## BSb (No. 136), shear strain of +2.4% between the [110] and [001] directions
TASK results
direction-averaged hole mass m<sub>h</sub> (harmonic mean): 0.241 m0

## BiNO<sub>2</sub>F<sub>6</sub> (No. 65)
r²SCAN+D3(BJ) results
remark: doubtful
direction-averaged hole mass m<sub>h</sub> (harmonic mean): 3.856 m0

## Rb<sub>2</sub>ZnSnTe<sub>4</sub> (No. 121), uniaxial strain ∥ [001]: -1%
DFT-r2SCAN results
direction-averaged hole mass m<sub>h</sub> (harmonic mean): 0.703 m0
elastic strain energy: 0.584 meV atom⁻¹
σ (uniaxial, tension positive): -0.496 GPa

## SiS<sub>2</sub> (No. 122), 6 GPa
rSCAN results
direction-averaged hole mass m<sub>h</sub> (harmonic mean): 0.966 m0

## SnCdSeTe (No. 186), constrained to the SnZnSeTe lattice
r²SCAN+rVV10 results
direction-averaged hole mass m<sub>h</sub> (harmonic mean): 0.350 m0

## MgAlInS2Te2 (C2)
mBJ results
remark: doubtful
direction-averaged hole mass m<sub>h</sub> (harmonic mean): 0.719 m0

## Cs<sub>2</sub>TlCl<sub>3</sub> (No. 71)
DFT (LDA) results
remark: doubtful
direction-averaged hole mass m<sub>h</sub> (harmonic mean): 1.429 m0

## C<sub>3</sub>H<sub>3</sub>IO<sub>2</sub> (No. 64), 1 GPa
HSE06+D3(BJ) results
remark: doubtful
direction-averaged hole mass m<sub>h</sub> (harmonic mean): 3.353 m0

## Sc5GaN6 (C2/m), +3% biaxial strain in the (001) plane, other dimensions held
DFT-r2SCAN results
direction-averaged hole mass m<sub>h</sub> (harmonic mean): 0.418 m0
direction-averaged in-plane stress σ<sub>ip</sub> (positive for tension): 14.26 GPa

## RbAlP (No. 12)
HLE17 results
direction-averaged hole mass m<sub>h</sub> (harmonic mean): 0.612 m0

## Mg<sub>2</sub>ZnO<sub>3</sub> (No. 139), (100) in-plane biaxial strain of +0.5%
mBJ results
remark: doubtful
direction-averaged hole mass m<sub>h</sub> (harmonic mean): 0.992 m0

## half-Heusler TiPtGe (F-43m), +2.4% shear strain between [001] and [110]
DFT-PBEsol results
direction-averaged hole mass m<sub>h</sub> (harmonic mean): 0.653 m0
elastic strain energy: 2.653 meV atom⁻¹
shear component of the stress tensor: 2.047 GPa

## Ag<sub>3</sub>HfF<sub>7</sub> (No. 160)
DFT (LDA) results
remark: doubtful
direction-averaged hole mass m<sub>h</sub> (harmonic mean): 3.732 m0

## HfZrPdS6 (P1)
rev-vdW-DF2 results
direction-averaged hole mass m<sub>h</sub> (harmonic mean): 0.706 m0

## C<sub>4</sub>Cl<sub>6</sub>Ge<sub>2</sub>O<sub>4</sub>Ru (No. 14), 1 GPa
optPBE-vdW results
remark: doubtful
direction-averaged hole mass m<sub>h</sub> (harmonic mean): 3.986 m0

## wurtzite GaP, shear strain of +2.25% between the [1-100] and [11-20] directions
PBEsol+D3 results
direction-averaged hole mass m<sub>h</sub> (harmonic mean): 0.258 m0
elastic strain energy: 1.629 meV atom⁻¹
shear component of the stress tensor: 1.139 GPa
expt.: unstrained GaP (zincblende, F-43m): hole mass 0.5 m_e (300 K)